First-principles data

compound  symmetry  method  result  measured
orthorhombic InOCl (indium oxychloride)  Pmmn  vdW-DF3-opt2  density 4.70 g/cm³; energy above competing phases -4 meV/atom  density = 4.64 g/cm³
tetragonal VSbO4 (vanadium antimonate)  I41md  r²SCAN+rVV10  density 6.00 g/cm³; cohesive energy 5.33 eV/atom  VSbO4 (P42/mnm): density = 5980 kg/m³
hexagonal scandium hafnium boride ScHf2B6  P63/mmc  r2SCAN  density 8.69 g/cm³; energy above competing phases -21 meV/atom; cohesive energy 7.02 eV/atom; states at Fermi level 0.15 per eV per atom  -
chalcostibite copper antimony disulfide  -  r2SCAN  density 4.93 g/cm³; energy above competing phases 7 meV/atom; cohesive energy 3.41 eV/atom  density = 4.95 g/cm³ (chalcostibite, natural mineral)